Formula & Space group & Case & Method & Remark & A$_{iso}$(¹¹⁵In) [MHz] & Anisotropic ¹¹⁵In hyperfine interaction constant b (A∥ = a + 2b) [MHz] \\
\hline
bixbyite In$_2$O$_3$ & - & pair made of Ga at the In position and a missing In atom (GaIn–VIn), charge 0, spin 1/2, on the In site with 6 O at a mean 2.19 Å and the In site with 6 O at a mean 2.19 Å, about C1 symmetry, nucleus: In with 6 O at 2.13 to 2.44 Å, 3.28 Å from the atom with the most spin & DFT-HSE06 & the isotropic part lacks core polarization & -32.4 & 0.74 \\
monoclinic InGaZnO$_4$ & P2/m & pair made of Si at the Ga position and a missing In atom (SiGa–VIn), Ga and Zn ordered in rows, charge -1, spin 1/2, on the In site with 6 O at a mean 2.19 Å, about C1 symmetry, nucleus: In with 6 O at 2.09 to 2.26 Å, 2.24 Å from the atom with the most spin & DFT-HSE06 & the isotropic part lacks core polarization & -75.0 & -2.26 \\